amorphous SiO2 with 4.1 OH/nm², reaction [C2H3O2]* + Hf(NO3)4 → NO3* + [C2H3O2]Hf(NO3)3 at a full inhibitor layer of acetic acid (bound by AcOH + OH* → C2H3O2* + H2O; 3.4 per nm²), less one molecule per cell,, surface cell area 1.45 nm², p = 10 Pa
functional: transition-state theory on ωB97M-V//r2SCAN+rVV10
remark: not checked against measurements; one patch of a glass that a learned potential made; the slab has a lower form; with estimated vibrations
log10 of the net rate per site in s⁻¹, ignoring competing reactions (150 °C): -11.2
log10 of the net rate per site in s⁻¹, ignoring competing reactions (250 °C): -8.2
log10 of the net rate per site in s⁻¹, ignoring competing reactions (350 °C): -7.3